Simulation summary

We ran optB88-vdW//rev-vdW-DF2 on Al(CH3)3/Al-terminated RuAl(100) with an F precoverage of 14.9 nm⁻² (slab cell with a surface area of 1.07 nm²) (remark: the same calculation in rev-vdW-DF2 missed its lab check on clean surfaces; the surface itself rearranges; it binds differently on the clean surface) and found that its ΔΔE_ads vs. clean surface (positive = weaker binding) is 0.52 eV.

We ran GGA-PBEsol on randomly placed V atoms on Ni sites in NiSi [Pnma] (3.1 per 100 lattice sites, or 6% of the Ni sites, begun with parallel moments) and found that its closest V···V contact is 2.48 Å, its shortest V–Ni distance is 2.61 Å, its shortest V–Si distance is 2.32 Å, its closest Ni···Ni contact is 2.55 Å, its shortest Ni–Si distance is 2.22 Å and its closest Si···Si contact is 2.41 Å.

We ran PBEsol ΔSCF on r²SCAN+rVV10 geometries on a surface Zn atom (bonded to 4 O, and to 2 O of the adsorbate; 1.2 Å below the adsorbate-free surface's top heavy atom) beside reacted acetylacetone (enol) (split into C5H7O2 (on Zn) and H (on O)) on hydroxylated wurtzite ZnO(10-10) with 3.0 terminal OH, 3.0 bridging OH and 3.0 H2O per nm² (adsorbed at an areal density of 0.75/nm²) (remark: other products may be lower) and found that its Zn 2p3/2 relative binding energy (substrate line set to zero) is 0.04 eV.

We ran r²SCAN on an O atom (bonded to 1 Ga and 2 Zn; to 1 Ga and 3 Zn without the defect; 2.50 Å from the defect) at an O vacancy (charge +2; the missing O was bonded to 2 Ga and 1 Zn; nearest metals Ga at 1.9 Å, Zn at 2.2 Å, Zn at 3.3 Å, Zn at 3.5 Å and Zn at 3.5 Å) in amorphous ternary oxide containing gallium and zinc in a mole ratio of 1 to 5 (remark: not checked against measurements; a learned potential made the glass; includes a lasting rearrangement of the glass; without the cell's charged background, about 0.2 eV higher per unit of positive charge; with the core hole its sign may differ) and found that its O 1s XPS binding energy shift (initial-state approximation) referenced to the mean of all O sites in the defect-free film is 0.16 eV and its O 1s binding energy shift in the initial-state approximation, relative to the same atom without the defect is -0.06 eV.

When Pd_3 on clean NiAl(110) (lowest-lying isomer found, unreacted with the support) is calculated with r²SCAN+rVV10 (remark: this method missed its lab check; this method wrongly makes the bulk metal magnetic), the energy per atom relative to the bulk metal is 0.13 eV.

We ran LAK on r²SCAN geometries on an O atom (bonded to 1 In and 2 Ga at 1.85 to 2.11 Å) in non-crystalline In–Ga–Zn oxide with [In]:[Ga]:[Zn] = 1:4:1 (pristine structure from quench run 3) (remark: such values missed their lab check; a learned potential made the glass) and found that its C_Q (e²qQ/h) of ¹⁷O is 5.13 MHz.

When the abstraction reaction HfCl4 + GeH3 → HfCl3 + GeH3Cl in the gas phase is calculated with PBE0-D3(BJ)//ωB97X-D3(BJ) (remark: the same calculation in ωB97M-V missed its lab check on activation energies; the saddle lies below the separated products; a lower saddle may exist; strong spin-orbit coupling is left out), the enthalpic barrier at 298 K from infinitely separated reactants along the doublet reaction path is 63.3 kJ/mol.

When the short-circuited Mo(110)/Pca2_1-ZrO2(001)/Mo(110) heterostructure (8 cation planes, body-centred cubic Mo strained to fit the film, ideally sharp interfaces, monodomain, P taken relative to cubic fluorite, top interface with 1/2 N added and 1/2 O removed per outermost cation, P toward the top interface) is calculated with LDA on r²SCAN+rVV10 geometries (remark: not checked against measurements), the internal electric field along the film normal (positive along the polarization) is -3.4 MV/cm.

We ran ωB97M-V//ωB97X-D3(BJ) on the product complex of the gas-phase silylation Sc(Me-amd)Cp2 + Si2H6 → Sc(SiH3)Cp2 + SiH3N(C(CH3)(NCH3))(CH3) (singlet; Me-amd: N,N'-dimethylacetamidinate) (remark: not checked against measurements) and found that its relative enthalpy at 298 K (vs. separated reactants) is 45.1 kJ/mol.

We ran transition-state theory on rev-vdW-DF2//r²SCAN+rVV10 on the reaction Al-O-H* + Sn(NMe2)4 → Al-O-Sn(NMe2)3* + HNMe2 (next cycle's ligand exchange; following O-H* + AlMe3 → O-AlMe2* + CH4 and then O-AlMe2* + H2O → O-AlMe(OH)* + CH4 and then O-AlMe(OH)* + H2O → O-Al(OH)2* + CH4; the grafted Al is bonded to one O and one OH of the surface) on α-cristobalite SiO2(101) with a single-silanol density of 4.9 nm⁻² (A_cell = 1.63 nm²) (remark: r2SCAN+rVV10 missed its lab check on barriers; a barrierless path may exist; a lower path may exist; the products lie above the transition state; the starting surface has a lower form) and found that its base-10 logarithm of the forward reaction rate constant (s⁻¹) from the adsorbed complex at 100 °C is 11.5, its base-10 logarithm of the forward reaction rate constant (s⁻¹) from the adsorbed complex at 200 °C is 11.8, its base-10 logarithm of the forward reaction rate constant (s⁻¹) from the adsorbed complex at 300 °C is 12.0 and its base-10 logarithm of the forward reaction rate constant (s⁻¹) from the adsorbed complex at 400 °C is 12.1.

We ran PBEsol ΔSCF on r²SCAN+rVV10 geometries on a surface Hf atom (bonded to 6 O, and to F of the adsorbate; 2.7 Å below the adsorbate-free surface's top heavy atom; one of 2 alike) beside reacted hexafluorobutadiene (split into F (on Hf) and C4F5 (on O)) on hydroxylated m-HfO2(-111) with 2.3 terminal OH, 2.3 bridging OH and 2.3 H2O per nm² (adsorbed at an areal density of 0.76/nm²) (remark: its lab check passed, but had no case like this; its calibration, in a metal, may not carry over; other products may be lower; less sure for a transition metal in a compound) and found that its Hf 4f7/2 binding energy (referenced to the vacuum level of the adsorbate-free surface, calibrated to one measured line) is 20.60 eV.

When the reaction Al(C2H5)(Cp)* → Al(C2H5)* + (Cp)* on Al/Cu-terminated η2-CuAl(001) (axes b < c < a) is calculated with r²SCAN+rVV10//rev-vdW-DF2 (remark: this method puts whole depositions too far uphill), the surface reaction energy ΔE, each adsorbate in its own cell is -0.30 eV.

When P on S's site in zinc-blende ZnS [F-43m] (net spin 0 μB at charge +1 and 1 μB at charge 0) is calculated with DD-r²SCAN (remark: a lower electronic state was found; one vibration describes it poorly; from an extrapolated curve; such barriers missed their lab check, and real ones can be far lower), the classical e⁻ capture barrier (CCD curve crossing, q_initial = +1) is 0.06 eV.

We ran r²SCAN on interstitial N at the coincidence interface of Si-terminated CoSi2(111) with bcc Ta(110) (1.22 nm² of interface per solute atom, supercell with 5:8 surface cells, rotation angle 24.7°, in-plane strains in Ta of 0.5% and -1.5%) (remark: not checked against measurements; an idealized interface, with no sites tried inside the Ta; the conductor would break within itself first) and found that its free-surface segregation energy from its most stable form, which pushes one Co off its site into an interstice, in bulk CoSi2 (negative if bound) (solute on the Ta fracture surface) is -4.57 eV.

When the reaction MeOH → OMe* + H* (dissociative adsorption) on bare m-WO3(001) (in-plane supercell area 1.08 nm²) is calculated with transition-state theory on HSE06-D3(BJ)//r²SCAN+rVV10 (remark: r2SCAN+rVV10 missed its lab check on barriers; the saddle may be that of another motion), the log10 of the reaction rate per free site in s⁻¹ from the gas at 1 Torr and 200 °C is -1.9, the log10 of the reaction rate per free site in s⁻¹ from the gas at 1 Torr and 300 °C is -1.4, the log10 of the reaction rate per free site in s⁻¹ from the gas at 1 Torr and 400 °C is -1.1, the log10 of the surface reaction rate constant in s⁻¹, starting from the adsorbed state, at 100 °C is -4.3, the log10 of the surface reaction rate constant in s⁻¹, starting from the adsorbed state, at 200 °C is -0.7 and the log10 of the surface reaction rate constant in s⁻¹, starting from the adsorbed state, at 300 °C is 1.6.

When Si2H6* + I* → SiH3SiH2* + HI* on the Si-terminated HfSi(210) surface (b < c < a) is calculated with optB88-vdW//rev-vdW-DF2 (remark: not checked against measurements; an adsorbate has partly split), the surface reaction energy ΔE, each adsorbate in its own cell is 1.19 eV.

We ran r²SCAN+rVV10 with PBEsol's Born charges and ε∞ on a perovskite SrZrO3 supercell of 8 formula units with 1 Zr replaced by Mg and 1 O removed (most favorable arrangement found, cell and ions relaxed, space group P1, pseudo-cubic axes with a ≤ b ≤ c, monodomain fixed-strain response at 0 K) (remark: not checked against measurements) and found that its large-signal εr (E ∥ a, ±1 MV/cm) is 32.3, its change in a-axis polarization from 0 to 1 MV/cm for the field polarity with the smaller response is 2.76 μC/cm2, its energy-storage density W at E = 1 MV/cm (E ∥ a, stiffer sense) is 1.37 J/cm³, its dielectric polarisation induced along a by a 1 MV cm⁻¹ field in the higher-permittivity sense is 2.78 μC/cm2 and its energy storage density at 1 MV/cm along the a axis, in the softer sense is 1.38 J/cm³.

When a complex of a F atom occupying an O lattice site and an In-site vacancy (F_O–V_In) in bixbyite In2O3 [Ia-3] (In site surrounded by 6 O atoms averaging 2.19 Å away, m_tot(q = +2) = 2 μB, m_tot(q = +1) = 1 μB) is calculated with HISS (remark: the same atoms are lower as another defect; such values missed their lab check), the Franck–Condon energy EFC in final charge state +2, from the ground-state geometry of initial charge state +1 is 1.20 eV, the Huang–Rhys S of the final charge state +2 after a vertical transition at the geometry of charge state +1 is 37, the ħω_eff, charge state q = +2, along the +2/+1 configuration coordinate is 29 meV, the Franck–Condon energy EFC in final charge state +1, from the ground-state geometry of initial charge state +2 is 1.26 eV, the Huang–Rhys S of the final charge state +1 after a vertical transition at the geometry of charge state +2 is 36 and the ħω_eff, charge state q = +1, along the +2/+1 configuration coordinate is 32 meV.

We ran DD-PBE0 on one N atom replacing one O atom in amorphous In-Zn oxide (In:Zn atomic ratio 5:1) (O site, d(In–O) = 2.05, 2.09, 2.09 Å in the defect-free cell, EF = E_CBM, chemical potentials from ½N2 and ½O2) (remark: a learned potential made the glass; not checked against measurements, and a related check on crystals missed; one site in one model; may include the glass's own relaxation; includes a lasting rearrangement of the glass) and found that its formation energy at charge +1 is 4.83 eV and its formation energy at charge -1 is 3.62 eV.

When a shorted capacitor of wurtzite Al0.67Sc0.33N (0001) on Pt(111) and under Zr-ended ZrN(111) (8 cation planes thick, ordered alloy with zigzag chains of the rarer cation, fcc Pt and rock-salt ZrN strained to fit the film, abrupt single-domain model, polarized toward the top interface, at the interface that the polarization points away from) is calculated with r²SCAN+rVV10 (remark: not checked against measurements), the 2D density of N(film)···Pt(electrode) close contacts is 10.9 per nm², the d_min(N_film–Pt_electrode) is 2.10 Å, the average contact length d_avg from nitrogen in the film to platinum in the electrode is 2.14 Å, the 2D density of Sc(film)···Pt(electrode) close contacts is 14.5 per nm², the d_min(Sc_film–Pt_electrode) is 2.64 Å and the average contact length d_avg from scandium in the film to platinum in the electrode is 3.29 Å.

When the recoil ejection of SiBr from the surface of Si(100)-(2×1), with one H on each dimer atom, then modified (H replaced by Br: 5.1 per nm²) (kick along the outward normal to the group SiBr as a whole, which has 3 Si-Si bonds to the surface and whose Si lies 2.08 Å below the highest atom, 1.18 nm² cell at 0 K) is calculated with HSE06 on r²SCAN geometries (remark: the same calculation in r2SCAN missed its lab check on differences between elements' cohesive energies), the unrelaxed removal energy of neutral SiBr (all atoms fixed) is 6.27 eV.

When Pt in place of one Si atom 5.1 Å below the Si-terminated C49-TiSi2(021) surface (axes a < c < b) is calculated with r²SCAN+rVV10 on rescaled rev-vdW-DF2 geometries (remark: the same calculation in rev-vdW-DF2 missed its lab check on pure metals; the real surface would probably be partly covered by its own adatoms), the ΔE_sub (Pt from Pt(s), Si to Si(s)) is -0.30 eV.

We ran r²SCAN on a silicon dangling bond back-bonded to three silicon atoms near the interface of Al2O3 with Si(001) (0.5 Å into the Si from interface 2, the lower (001) face of Si against Al2O3, total charge 0, reaction: Si• + NH3 → Si-NH2 + H) (remark: one path at one site in one model; the bonds that change differ from those named; the end is hardly a minimum; the products have a lower arrangement; not checked against measurements) and found that its reverse barrier is 0.01 eV.

When B on Si's site next to Be on Si's site in 4H-SiC [P63mc] (4H polytype, charge 0, spin 1/2, on the hexagonal site of Si and the hexagonal site of Si, about C1 symmetry, nucleus: Si with 4 C at 1.87 to 1.90 Å, 1.87 Å from the atom with the most spin) is calculated with HSE (remark: the cell is far too small for this state; the isotropic part lacks core polarization), the ²⁹Si A-tensor principal component of least magnitude is 10.0 MHz, the middle principal silicon-29 HFC value by magnitude is 11.6 MHz and the ²⁹Si HF tensor principal value Aii (largest in magnitude) is 11.9 MHz.